DFT results

| Formula | Space group | Theory | Remark | Piezoelectric stress coefficient (e21) [C/m²] | Piezoelectric stress coefficient (e22) [C/m²] | Piezoelectric stress coefficient (e23) [C/m²] | Piezoelectric stress coefficient (e24) [C/m²] | Piezoelectric stress coefficient (e25) [C/m²] | Piezoelectric stress coefficient (e26) [C/m²] |
|---|---|---|---|---|---|---|---|---|---|
| Zr11VO24 | P1 | r2SCAN+U and HSE06 | signs depend on the cell's orientation | -0.29 | -0.36 | 0.09 | -0.03 | 0.04 | 0.09 |